Calculated properties

| compound | system | functional | remark | shortest H-Ru distance from the solute [Å] | Bader charge of the H solute [e] | Voronoi volume of the H solute [Å³] |
|---|---|---|---|---|---|---|
| interstitial H at the Si-terminated CoSi2(111)/Ru(0001) coincidence interface | most stable site, one solute atom per 0.86 nm², matched at 7:13 surface cells, rotated by 5.2°, Ru strained by 2% and 2% | DFT (r2SCAN) | an idealized interface, with no sites tried inside the Ru | 1.86 | -0.22 | 7.9 |